{"formula": "orthorhombic B6N5P", "sg": "Amm2", "xc": "PET-OMAD-S (machine-learned potential)", "remark": "doubtful: it includes the strain energy of another functional's geometry", "formation enthalpy [eV per atom]": -0.83}
{"formula": "SrSc2Si2", "sg": "P4mm", "xc": "PET-OMat-S (machine-learned potential)", "formation enthalpy [eV per atom]": -0.33}
{"formula": "tetragonal Sr2ZrSnO6", "sg": "I4/m", "xc": "SevenNet-l3i5 (machine-learned potential)", "formation enthalpy [eV per atom]": -2.74}
{"formula": "TiTaVN3", "sg": "Imm2", "xc": "LAK", "formation enthalpy [eV per atom]": -1.30}
{"formula": "Sr4AlTaO8", "sg": "C2/m", "xc": "GGA-PBEsol", "remark": "doubtful: it includes the strain energy of another functional's geometry", "formation enthalpy [eV per atom]": -3.08}
{"formula": "tetragonal Rb2NaFeF5", "sg": "P4/mbm", "xc": "PBE+U", "formation enthalpy [eV per atom]": -2.66}
{"formula": "hexagonal Ta2MoN3", "sg": "P-6", "xc": "GGA-PBE", "formation enthalpy [eV per atom]": -0.81}
{"formula": "MgPb3O4", "sg": "P4mm", "xc": "rev-vdW-DF2", "formation enthalpy [eV per atom]": -1.53}